First-principles data

compound & symmetry & theory & ΔE$_{f}$ [eV per atom] \\
\hline
monoclinic Ca$_{4}$O$_{3}$F$_{2}$ & C2/m & r²SCAN & -3.48 \\
orthorhombic WCr$_{2}$B$_{4}$ & Immm & r²SCAN & -0.36 \\
tetragonal Ca$_{2}$Ni$_{2}$GeSi & P4mm & r²SCAN & -0.57 \\
triclinic BaSiAs$_{3}$ & P1 & r2SCAN+rVV10 & -0.57 \\
tetragonal CuNiS$_{2}$ & P$\bar{4}$m2 & r²SCAN & -0.36 \\
Sc2HfRh3 & Cmmm & r²SCAN & -1.02 \\
orthorhombic CoGe & Pnma & r²SCAN & -0.10 \\
Ca3V5O12 & C2/c & r2SCAN+U & -2.85 \\
cubic PdZr$_{2}$S$_{4}$ & Fd$\bar{3}$m & r²SCAN & -1.50 \\
tetragonal VNi$_{12}$Sb$_{3}$ & P4/mmm & r²SCAN & -0.11 \\
YbNi4Au & F-43m & r²SCAN & -0.25 \\
hexagonal Zr$_{3}$Rh$_{2}$PdZn$_{3}$ & P$\bar{6}$2m & r²SCAN & -0.68 \\
trigonal NaLi$_{2}$YSb$_{2}$ & P$\bar{3}$m1 & r²SCAN & -0.94 \\
BaErAgSe3 & Cmcm & r2SCAN+rVV10 & -1.81 \\
triclinic Cr$_{3}$H$_{9}$S$_{2}$O$_{15}$ & P1 & r2SCAN+U+rVV10 & -1.58 \\
K2ScHCl6 & C2/m & r2SCAN+rVV10 & -2.05 \\
Pd14GaSn & P4/mmm & r²SCAN & -0.25 \\
monoclinic K$_{2}$Er$_{2}$NpSe$_{6}$ & C2/m & r2SCAN+rVV10 & -1.92 \\
monoclinic NaY$_{2}$RuO$_{6}$ & P2$_{1}$/c & r²SCAN & -2.65 \\
rhombohedral Sr$_{12}$Ca$_{6}$Mg & R$\bar{3}$ & r²SCAN & 0.03 \\
Na3Sr2PaSe6 & C2/m & r2SCAN+rVV10 & -1.81 \\
Pt2Zn & Pnma & r²SCAN & -0.45 \\
monoclinic La$_{3}$RhSn$_{3}$ & C2/m & r²SCAN & -0.89 \\
triclinic C$_{12}$H$_{9}$NO$_{4}$ & P$\bar{1}$ & r2SCAN+rVV10 & -0.27 \\